Computed values

According to HSE06, the (110) surface plane of Ag$_2$GaBSe$_4$ (I-4, no. 82) (Se-terminated, with AgB beneath, from the bulk band edges) has an electron affinity of 4.1 eV.

According to r2SCAN, the (0001) surface plane of β-germanium nitride (P6$_3$/m, no. 176) (Ge$_3$N$_4$-terminated, with Ge$_3$N$_4$ beneath, from the bulk band edges) has an electron affinity of 3.6 eV.